Q: What does MS0 give for In4Al2P3As3 (space group R3, #146) (remark: doubtful: it includes the strain energy of another functional's geometry)?
A: The heat of formation is -0.38 eV per atom.